DFT results

Calculations on Mn<sub>Cu</sub> in BaCu<sub>2</sub>O<sub>2</sub> (space group I4<sub>1</sub>/amd) (1 in every 12 substituted) with HISS yield a calculated widest band gap in the vicinity of the Fermi level of 1.364 eV, a calculated HOMO-LUMO energy gap ΔE<sub>HL</sub> of 1.025 eV, a cell spin magnetic moment of 4 Bohr magnetons and a largest local spin magnetic moment μ<sub>spin</sub> of 3.604 Bohr magnetons.
Calculations on V<sub>Cl</sub><sup>0</sup> (site 2 of 2) in Cs<sub>2</sub>NiCl<sub>5</sub> (space group I4mm) (32-atom host supercell) with DFT (r2SCAN) yield a calculated widest band gap in the vicinity of the Fermi level of 0.404 eV and a calculated HOMO-LUMO energy gap ΔE<sub>HL</sub> of 0.303 eV.
Calculations on Ru<sub>Rh</sub> in KSrRhH<sub>6</sub> (space group F-43m) (1 in every 8 substituted) with hybrid DFT (HSE06) (remark: doubtful) yield a calculated widest band gap in the vicinity of the Fermi level of 1.940 eV.
With DFT (PBEsol), we obtain for a neutral Al vacancy (site 4 of 4) in In2Al4P5Sb (space group P3m1) (36-atom cell) (remark: doubtful: the moment doesn't fit the electron count, so bands are partly filled on this k-mesh) a calculated widest band gap in the vicinity of the Fermi level of 0.547 eV and a calculated HOMO-LUMO energy gap ΔE<sub>HL</sub> of 0.000 eV.
Calculations on Pb substituting for Tl in Sr2TlSbO6 (space group R-3) (1 in 4) with hybrid DFT (HSE06) yield a calculated widest band gap in the vicinity of the Fermi level of 1.853 eV and a calculated HOMO-LUMO energy gap ΔE<sub>HL</sub> of 0.000 eV.
Calculations on tetragonal PbTiO<sub>3</sub> (space group P4mm) with r²SCAN0 yield a calculated widest band gap in the vicinity of the Fermi level of 4.081 eV and a calculated HOMO-LUMO energy gap ΔE<sub>HL</sub> of 4.081 eV.
With DFT (PBEsol), we obtain for Cd<sub>Zn</sub> (site 1 of 6) in AgZn<sub>3</sub>InS<sub>5</sub> (space group P1) (1 in every 12 substituted) a calculated widest band gap in the vicinity of the Fermi level of 1.141 eV and a calculated HOMO-LUMO energy gap ΔE<sub>HL</sub> of 1.141 eV.
Calculations on V<sub>O</sub><sup>0</sup> (site 1 of 4) in Sr<sub>3</sub>Al<sub>2</sub>Hf<sub>3</sub>O<sub>12</sub> (space group R3) (40-atom host supercell) with hybrid DFT (HSE06) (remark: doubtful) yield a calculated widest band gap in the vicinity of the Fermi level of 2.727 eV.
Calculations on Bi<sub>Te</sub> (site 1 of 4) in AuGaTe<sub>2</sub> (space group P1) (1 in every 12 substituted) with r²SCAN+D3(BJ) yield a calculated widest band gap in the vicinity of the Fermi level of 0.296 eV and a calculated HOMO-LUMO energy gap ΔE<sub>HL</sub> of 0.000 eV.
Calculations on Sn<sub>In</sub> (next to 1 In and 3 S) in In<sub>3</sub>GaSeS<sub>3</sub> (space group Pm) (1 in every 12 substituted) with hybrid DFT (HSE06) (remark: doubtful: the cells may be in different spin or electronic states, so their differences needn't come from the stated change) yield a calculated widest band gap in the vicinity of the Fermi level of 1.558 eV and a calculated HOMO-LUMO energy gap ΔE<sub>HL</sub> of 0.000 eV.
Calculations on tetragonal SiS<sub>2</sub> with PBEsol+D3(BJ) yield a calculated widest band gap in the vicinity of the Fermi level of 3.054 eV and a calculated HOMO-LUMO energy gap ΔE<sub>HL</sub> of 3.054 eV.
Calculations on Li<sub>2</sub>PbSnS<sub>2</sub>Se<sub>2</sub> (space group C2) with hybrid DFT (HSE06) yield a calculated widest band gap in the vicinity of the Fermi level of 2.552 eV and a calculated HOMO-LUMO energy gap ΔE<sub>HL</sub> of 2.552 eV.
Calculations on V<sub>Br</sub><sup>0</sup> in Tl<sub>2</sub>MnCl<sub>2</sub>Br<sub>4</sub> (space group I4/mmm) (36-atom host supercell) with hybrid DFT (HSE06) (remark: doubtful) yield a calculated widest band gap in the vicinity of the Fermi level of 0.982 eV.
Calculations on Se<sub>O</sub> in AgNCO (space group P2<sub>1</sub>/m) (1 in every 8 substituted) with optB88-vdW yield a calculated widest band gap in the vicinity of the Fermi level of 2.594 eV and a calculated HOMO-LUMO energy gap ΔE<sub>HL</sub> of 2.594 eV.
With hybrid DFT (HSE06), we obtain for a neutral Pd-on-Bi antisite in Ti2Pd2GaBi (space group I-42d) (24-atom cell) a calculated widest band gap in the vicinity of the Fermi level of 0.219 eV and a calculated HOMO-LUMO energy gap ΔE<sub>HL</sub> of 0.000 eV.
Calculations on B substituting for Cu in stannite Cu2CdSiTe4 (space group I-42m) (1 in 8) with DFT (r2SCAN) yield a calculated widest band gap in the vicinity of the Fermi level of 0.423 eV and a calculated HOMO-LUMO energy gap ΔE<sub>HL</sub> of 0.000 eV.